Simulation summary

| Crystal | Case | Theory | Remark | Stable charge with the Fermi level at the VBM of 4H-SiC [e] | Stable charge with the Fermi level at the CBM of 4H-SiC [e] |
|---|---|---|---|---|---|
| undercoordinated Si site (three C neighbors, one dangling bond) to which F has been added near the boundary between SiO2 and 4H-SiC(11-20) | 0.8 Å on the 4H-SiC side of interface 1 | HISS | one site in one model; shallow levels aren't counted; a lower structure may be missing | 2 | 0.00 |